Formula & System & Functional & Remark & Result \\
\hline
reaction Ru(Me-amd)2(CO)2* → Ru(Me-amd)(CO)2* + Me-amd* on Al-terminated RuAl(100) precovered with 1.9 Me-amd per nm² & 1.61 nm² cell, Me-amd: N,N'-dimethylacetamidinate & r2SCAN+rVV10//rev-vdW-DF2 & the same calculation in rev-vdW-DF2 missed its lab check on clean surfaces' barriers; DFT didn't follow the whole path & E$_{a}$ from the adsorbed reactant 0.70 eV \\
reaction Al(N(CH3)2)(acac)* → Al(acac)* + N(CH3)2* on Al-terminated NiAl(100) & acac: acetylacetonate & r2SCAN+rVV10//rev-vdW-DF2 & the same calculation in rev-vdW-DF2 missed its lab check & E$_{a}$ from the adsorbed reactant 1.04 eV \\
CH$_{2}$CHCH$_{2}$* scission to CH$_{2}$CHCH* + H* on Si-terminated RhSi (011) (MnP structure type, axis convention b < a < c) precovered by 6.3 Cl nm⁻² & simulation cell of 1.58 nm² in the surface plane & rev-vdW-DF2 & this method missed its lab check on clean surfaces' barriers; the barrier may be too low, as DFT didn't follow the whole path & E$_{a}$ from the adsorbed reactant 1.00 eV; E$_{a}$,rev (from separately adsorbed products) 1.18 eV; difference in gas-referenced transition-state energy between the covered and clean surfaces (covered − clean) 0.70 eV \\
surface reaction CO$_{2}$* → CO* + O* on CoAl (110), Al/Co-terminated, carrying 6.6 CO per nm² beforehand & simulation cell of 0.91 nm² in the surface plane & r2SCAN+rVV10//rev-vdW-DF2 & the same calculation in rev-vdW-DF2 missed its lab check on clean surfaces' barriers; the layer rearranges into a higher form than its reference, and a lower one may exist; the slab's lower magnetic state isn't used & E$_{a}$ from the adsorbed reactant 0.22 eV; difference in gas-referenced transition-state energy between the covered and clean surfaces (covered − clean) 0.14 eV \\
CH$_{3}$CH$_{2}$I* → CH$_{3}$CHI* + H* on Ru(0001) precovered with 2.0 CH$_{2}$CHCHCH$_{2}$/nm² & simulation cell of 1.02 nm² in the surface plane & rev-vdW-DF2 & this method missed its lab check on clean surfaces' barriers; only an estimate, as no saddle converged; further bonds break past the saddle; the top lies below the separated reactants or products & E$_{a}$ from the adsorbed reactant 0.61 eV \\
dissociation of adsorbed SiI$_{2}$ into adsorbed SiI and I on Mo/Si-terminated tetragonal MoSi$_{2}$(110) & - & RPBE//rev-vdW-DF2 & the saddle has no imaginary mode on a rigid slab & E$_{a}$ from the adsorbed reactant 0.01 eV; transition-state energy relative to the gas-phase reactant -2.08 eV \\
reaction CH$_{3}$CHCH* → CH$_{3}$CCH* + H* on Al-terminated D023-ZrAl$_{3}$(110) & - & RPBE//rev-vdW-DF2 & - & E$_{a}$ from the adsorbed reactant 1.34 eV \\
the reaction Si2Cl6* → SiCl2SiCl3* + Cl* on Si-terminated IrSi(011) (axes b < a < c) precovered with 3.8 PF3 per nm² & 1.57 nm² cell & optB88-vdW//rev-vdW-DF2 & the same calculation in rev-vdW-DF2 missed its lab check on clean surfaces' barriers; the saddle has no imaginary mode on a rigid slab; the saddle is mainly another motion than the bond's breaking & E$_{a}$ from the adsorbed reactant 1.35 eV; transition-state energy relative to the gas-phase reactant 0.59 eV; difference in gas-referenced transition-state energy between the covered and clean surfaces (covered − clean) 0.60 eV \\